{"formula": "zinc-blende Ge₀.₅Si₀.₅", "case": "substitutional boron on the germanium site (B_{Ge}), ordered structure, -1 charge state, defect concentration 1×10²⁰ cm⁻³, electron-phonon scattering neglected", "xc": "r2SCAN + T-matrix and Boltzmann transport", "remark": "this method missed its lab check on dopants that give free carriers; the real, disordered material conducts heat much less well", "lattice thermal conductivity κL at 200 K [W/(m K)]": 108, "lattice thermal conductivity κL at 400 K [W/(m K)]": 60.6, "lattice thermal conductivity κL at 600 K [W/(m K)]": 43.1}